First-principles data

Experiment gives CdSe (P63mc) a band gap of 1.7 eV (bulk).
Task: estimate the optB88-vdW result for tetragonal CdSe (space group P4_2/mnm, no. 136).
Answer: theoretical lowest direct bandgap 0.629 eV

Task: estimate the r²SCANh result for spinel S2Ti.
Answer: theoretical lowest direct bandgap 0.284 eV

Q: What does HSE06 give for tetragonal GeSi3Sn2 (space group I-4m2, no. 119) (+1% biaxial strain in the (001) plane)?
A: The theoretical lowest direct bandgap is 0.754 eV.

Task: estimate the TASK result for monoclinic Be2F5Rb (space group C2, no. 5).
Answer: theoretical lowest direct bandgap 11.36 eV

Q: What does HSE03 give for monoclinic Ge2HfO8Zr (space group Cm, no. 8)?
A: The theoretical lowest direct bandgap is 5.568 eV, the directionally averaged hole effective mass (harmonic mean) is 3.392 mₑ, the shear modulus (VRH average) is 66.84 GPa, the E_Hill is 180.0 GPa, the Poisson's ratio (Voigt–Reuss–Hill average) is 0.347 and the longitudinal sound velocity v_l (polycrystalline) is 6.797 km/s.

Task: estimate the HSE06 result for antiperovskite Sr3PbO (space group Pm-3m).
Answer: theoretical lowest direct bandgap 0.211 eV

Q: What does PBEsol+U give for cubic AlNbO4 (space group F-43m, no. 216)?
A: The theoretical lowest direct bandgap is 5.204 eV.

Q: What does DD-r²SCANH+SOC give for tetragonal AgCdNaS4Sn (space group I-4, no. 82) (on the lattice of NaAgZnSnS4)?
A: The theoretical lowest direct bandgap is 2.670 eV.

Task: estimate the DD-RSH-CAM result for rhombohedral HITeZr (space group R3m, no. 160).
Answer: theoretical lowest direct bandgap 2.473 eV

Q: What does PBEsol give for YSc2InN4 (space group Cmmm)?
A: The theoretical lowest direct bandgap is 0.709 eV.

Task: estimate the HSE06 result for orthorhombic LaScSe3 (space group Pnma, no. 62).
Answer: theoretical lowest direct bandgap 2.256 eV and directionally averaged hole effective mass (harmonic mean) 0.370 mₑ

Task: estimate the LDA result for F (space group R-3m) (at 1.5 GPa).
Answer: theoretical lowest direct bandgap 2.113 eV

Task: estimate the TASK result for InAlSb2 (space group P-4m2).
Answer: theoretical lowest direct bandgap 1.450 eV

Task: estimate the mTASK result for trigonal K2Mg2O7Si2 (space group P-31m, no. 162) (at 4.5 GPa).
Answer: theoretical lowest direct bandgap 8.891 eV

Task: estimate the HSE06 result for rhombohedral AlInO3 (space group R3m, no. 160) (-2.4% biaxial strain in the (11-20) plane).
Answer: theoretical lowest direct bandgap 4.322 eV

Task: estimate the DD-RSH-CAM+SOC result for tetragonal AgLaOSe (space group P4/nmm, no. 129) (-2% uniaxial strain along [001]).
Answer: theoretical lowest direct bandgap 2.471 eV